## Ta3Si2 in P4/mbm
r2SCAN results
bulk modulus: 225 GPa

## Hf4Ru12C3 in P4/mmm
r2SCAN results
bulk modulus: 271 GPa

## A15 Mo3Si in Pm-3n
PBEsol results
bulk modulus: 269 GPa

## In2GeSe in I41/amd
r²SCAN+rVV10 results
bulk modulus: 63 GPa

## LiLaBi in P63/mmc
r²SCAN+rVV10 results
bulk modulus: 51 GPa

## ZrNbAs in Pnma
r2SCAN results
bulk modulus: 166 GPa

## Sr2Bi2O2Te3 in C2/m
r2SCAN results
bulk modulus: 32 GPa

## Ba2NdBiO6 in C2/m
r2SCAN results
bulk modulus: 120 GPa

## CoNiSi4 in R-3m
r2SCAN results
bulk modulus: 188 GPa

## LuThNi10 in Pmmm
r2SCAN results
bulk modulus: 173 GPa

## In4SbSe3 in I4/mmm
r²SCAN+rVV10 results
bulk modulus: 61 GPa

## Al2CS in R-3m
r2SCAN results
bulk modulus: 43 GPa